HSE06 ΔSCF predicts that a Si atom (bonded to 3 O at 1.67 to 1.70 Å and 1 Hf at 2.79 Å; 2.8 Å from the defect's centre; 0.9 Å into the amorphous SiO2 from the interface) at an O vacancy with added H (charge -1; 1.6 Å into the amorphous HfO2 from the interface) in a stack of a-HfO2 on a-SiO2 (remark: atoms' shifts narrowly missed their lab check; one small model of the interface; includes a wider rearrangement of the stack; atoms move off their sites; the frozen core made Si's shifts 12% too large in test molecules) has a ΔBE (Si 2p, same atom, with defect minus without) of -1.73 eV.

r2SCAN ΔSCF on HSE06 geometries gives a Si atom (bonded to 4 O at 1.59 to 1.71 Å; 2.1 Å from the defect's centre; 1.6 Å into the amorphous SiO2 from the interface) at an O vacancy (charge +2; 0.3 Å into the amorphous ZrO2 from the interface) in a stack of a-ZrO2 on a-SiO2 (remark: atoms' shifts narrowly missed their lab check; one small model of the interface; includes a wider rearrangement of the stack; atoms move off their sites; the frozen core made Si's shifts 12% too large in test molecules) a ΔEB(Si 2p) referenced to the average line position inside the a-SiO2 layer without the defect of 1.36 eV.

r2SCAN ΔSCF on HSE06 geometries gives a Si atom (bonded to 1 O at 1.62 Å and 3 N at 1.75 to 1.77 Å; 3.6 Å from the defect's centre; 1.6 Å into the amorphous Si3N4 from the interface) at an N vacancy with added Cl (charge 0; 1.9 Å into the amorphous SiO2 from the interface) in a stack of SiO2 on Si3N4 (remark: atoms' shifts narrowly missed their lab check; one small model of the interface; atoms move off their sites; the frozen core made Si's shifts 12% too large in test molecules) a ΔEB(Si 2p) referenced to the average line position inside the a-Si3N4 layer without the defect of 0.87 eV.

r2SCAN ΔSCF gives S on C's site next to S on C's site in 4H-SiC [P63mc] (4H polytype, charge 0, on the C site with 4 Si at 1.89 Å and the C site with 4 Si at 1.88 to 1.90 Å, atom: Si with 2 C at 1.81 Å, 2 S at 2.12 to 2.54 Å and 2 Si at 2.43 to 2.44 Å, 2.1 Å from the defect) (remark: such values missed their lab check; the frozen core may make Si's shifts 10 to 20% too large) a Si 2p binding energy shift with respect to the corresponding site in the pristine bulk of -0.79 eV, a ΔEB(Si 2p) relative to the perfect-crystal Si site average of -0.77 eV, an initial-state term of ΔEB(Si 2p) (defective minus perfect crystal, same site) of -0.30 eV and a screening contribution to the Si 2p binding-energy shift with respect to the corresponding site in the pristine crystal of -0.49 eV.

PBEsol ΔSCF on HSE06 geometries gives a Si atom (bonded to 1 O at 1.64 Å and 3 Si at 2.35 to 2.38 Å; bonded to the added O; 1.1 Å into the Si from the interface) at an N dangling bond (backed by two Si) with O in place of the N (charge 0; 0.1 Å into the amorphous SiO2 from the interface) in a stack of nitrided SiO2 on Si(110) (remark: atoms' shifts narrowly missed their lab check; one small model of the interface; the frozen core made Si's shifts 12% too large in test molecules) a ΔEB(Si 2p) referenced to the mean EB inside the Si without the defect of 0.67 eV, a Si 2p ΔBE (initial-state part, ref. mean BE inside the Si without the defect) of 0.29 eV and a total minus initial-state Si 2p binding energy shift, both relative to the interior average of the defect-free Si of 0.38 eV.

PBEsol ΔSCF on HSE06 geometries predicts that a Si atom (bonded to 4 N at 1.71 to 1.76 Å; 3.2 Å from the defect's centre; 4.7 Å into the amorphous Si3N4 from the interface) at an N vacancy (charge +1; 3.6 Å into the amorphous Si3N4 from the interface) in a stack of Si3N4/Si(111) stack (remark: atoms' shifts narrowly missed their lab check; one small model of the interface; atoms move off their sites; the frozen core made Si's shifts 12% too large in test molecules) has a ΔBE (Si 2p, same atom, with defect minus without) of 0.53 eV, an initial-state contribution to the Si 2p core-level shift relative to the same atom without the defect of 0.44 eV and a final-state term of ΔEB(Si 2p) relative to the same atom in the defect-free model of 0.09 eV.

HSE06 ΔSCF predicts that a Si atom (bonded to 3 C at 1.97 to 2.01 Å; 3.0 Å from the defect's centre; 0.5 Å into the 4H-SiC from the interface at the Si face (0001) of 4H-SiC) at an O vacancy with added H (charge -1; 1.6 Å into the amorphous SiO2 from the interface at the Si face (0001) of 4H-SiC) in a stack of N-incorporated SiO2 on the polar surfaces of 4H-SiC (remark: atoms' shifts narrowly missed their lab check; one small model of the interface; a lower structure may be missing; the frozen core made Si's shifts 12% too large in test molecules) has a ΔBE (Si 2p, same atom, with defect minus without) of -2.63 eV.

r2SCAN ΔSCF gives a Si atom (bonded to 3 O at 1.65 to 1.70 Å and 1 Si at 2.41 Å; 1.2 Å from the defect's centre; 5.1 Å into the amorphous SiO2 from the electrode's outer plane) at an O vacancy (3.9 Å into the amorphous SiO2 from the electrode's outer plane) in a stack of amorphous SiO2 sandwiched between TaN(001) electrodes with 4.0 additional O atoms/nm² (remark: atoms' shifts narrowly missed their lab check; one small model of the interface; the shift's zero is unsure by a few tenths of an eV; the frozen core made Si's shifts 12% too large in test molecules) a ΔBE(Si 2p) vs. the defect-free a-SiO2 average at 3–5.5 Å from the metal of -1.11 eV.

r2SCAN ΔSCF on HSE06 geometries predicts that a Si atom (bonded to 4 O at 1.61 to 1.63 Å; 3.0 Å from the defect's centre; 1.1 Å into the amorphous SiO2 from the SiO2/HfO2 interface nearest the channel's upper face) at an O vacancy (charge 0; 0.9 Å into the amorphous SiO2 from the SiO2/HfO2 interface nearest the channel's upper face) in a stack of HfO2/SiO2 on Si(001) (remark: atoms' shifts narrowly missed their lab check; one small model of the interface; includes a wider rearrangement of the stack; its carriers may lie in a trap of the stack's own; atoms move off their sites; a lower structure may be missing; the frozen core made Si's shifts 12% too large in test molecules; not converged with the cell's size) has a ΔBE (Si 2p, same atom, with defect minus without) of 0.17 eV.

HSE06 ΔSCF predicts that a Si atom (bonded to 4 O at 1.62 to 1.75 Å; 2.5 Å from the defect's centre; 1.7 Å into the amorphous SiO2 from the Si/SiO2 interface at the channel's lower face) at an O vacancy (charge +2; 1.7 Å into the amorphous SiO2 from the SiO2/Hf0.5Zr0.5O2 interface nearest the channel's lower face) in a stack of Hf0.5Zr0.5O2/SiO2 gate stack on Si(001) (remark: atoms' shifts narrowly missed their lab check; one small model of the interface; the frozen core made Si's shifts 12% too large in test molecules; not converged with the cell's size) has a ΔBE (Si 2p, same atom, with defect minus without) of 0.82 eV.

HSE06 ΔSCF gives a Si atom (bonded to 4 O at 1.59 to 1.71 Å; 2.1 Å from the defect's centre; 1.7 Å into the amorphous SiO2 from the interface) at an O vacancy (charge +2; 0.3 Å into the amorphous Hf0.5Zr0.5O2 from the interface) in a stack of amorphous Hf0.5Zr0.5O2 on amorphous SiO2 (remark: atoms' shifts narrowly missed their lab check; one small model of the interface; includes a wider rearrangement of the stack; atoms move off their sites; the frozen core made Si's shifts 12% too large in test molecules) a ΔEB(Si 2p) referenced to the average line position inside the a-SiO2 layer without the defect of 1.49 eV.

r2SCAN ΔSCF gives the Si-H pair (Si_Ga–H_i) in gallium phosphide (charge 0, atom: Si with 1 H at 1.54 Å and 4 P at 2.28 to 2.61 Å, part of the defect) (remark: such values missed their lab check; one k-point can split like atoms by about 0.3 eV; the frozen core may make Si's shifts 10 to 20% too large) a Si 2p XPS chemical shift vs. Si on the Ga site (q = +1) of -0.84 eV, a Si 2p BE shift due to initial-state effects, relative to the Si-on-Ga defect at q = +1 of -0.87 eV and a core-hole screening contribution to the Si 2p binding-energy shift with respect to substitutional Si_Ga with charge +1 of 0.03 eV.

PBEsol ΔSCF on HSE06 geometries gives a Si atom (bonded to 1 H at 1.65 Å, 3 Si at 2.32 to 2.34 Å and 1 Ge at 2.58 Å; bonded to the added H; 6.6 Å into the Si0.5Ge0.5 from the interface) at interstitial H (charge -1; 7.5 Å into the Si0.5Ge0.5 from the interface) in a stack of Si0.5Ge0.5 biaxially strained to match the underlying Si(001) substrate (remark: atoms' shifts narrowly missed their lab check; one small model of the interface; the frozen core made Si's shifts 12% too large in test molecules) a Si 2p CLS vs. the mean BE in the defect-free Si0.5Ge0.5 interior of -0.42 eV, a ΔE_init(Si 2p) relative to the mean binding energy inside defect-free Si0.5Ge0.5 of -0.48 eV and a ΔEB(Si 2p), final-state component, referred to the average line inside the Si0.5Ge0.5 in the defect-free structure of 0.06 eV.

HSE06 ΔSCF gives a Si atom (bonded to 1 F at 1.60 Å and 3 Si at 2.32 to 2.34 Å; bonded to the added F; 1.1 Å into the Si from the interface) at a Si dangling bond (backed by three Si, a model of the Pb1 centre) with added F (charge 0; 0.4 Å into the Si from the interface) in a stack of Si4O5N2/Si(001) stack (remark: atoms' shifts narrowly missed their lab check; one small model of the interface; the frozen core made Si's shifts 12% too large in test molecules) a ΔEB(Si 2p) referenced to the mean EB inside the Si without the defect of 0.97 eV.

LAK ΔSCF on r2SCAN geometries predicts that a Si atom (bonded to 3 O at 1.65 to 1.70 Å and 2 W at 2.61 to 3.08 Å; 1.1 Å from the defect's centre; 2.4 Å into the amorphous SiO2 from the electrode's outer plane) at an O vacancy (1.7 Å into the amorphous SiO2 from the electrode's outer plane) in a stack of amorphous SiO2 between W(110) electrodes with 1.8 more O per nm² (remark: atoms' shifts narrowly missed their lab check; one small model of the interface; the stack has a lower, rebuilt form; the shift's zero is unsure by a few tenths of an eV; the frozen core made Si's shifts 12% too large in test molecules) has a ΔBE(Si 2p) vs. the defect-free a-SiO2 average at 3–5.5 Å from the metal of -1.55 eV.

PBEsol ΔSCF on HSE06 geometries gives a Si atom (bonded to 3 O at 1.58 to 1.60 Å and 1 F at 1.68 Å; bonded to the added F; 2.0 Å into the amorphous SiO2 from the interface at the Ga face (0001) of GaN) at an O vacancy with added F (charge 0; spin moment 1 μB; 1.0 Å into the amorphous SiO2 from the interface at the Ga face (0001) of GaN) in a stack of GaN with SiO2 films on its polar faces (remark: atoms' shifts narrowly missed their lab check; one small model of the interface; the mean of any spin-split line; the frozen core made Si's shifts 12% too large in test molecules) a ΔBE (Si 2p, same atom, with defect minus without) of 0.87 eV.